DFT results

AgCd2InSe4 in Cm, No. 8 was studied in AM05, where its calculated E_gap equals 0.00 eV.
Ca8BiPTe4Br2 in C222 was studied in HSE06, where its calculated density equals 4.119 g/cc, its ⟨dNN⟩ equals 3.032 Å, its a equals 8.904 Å, its b lattice parameter equals 12.51 Å, its c-axis lattice parameter equals 8.909 Å and its P-site bond length averaged over the 6 nearest neighbours equals 2.919 Å.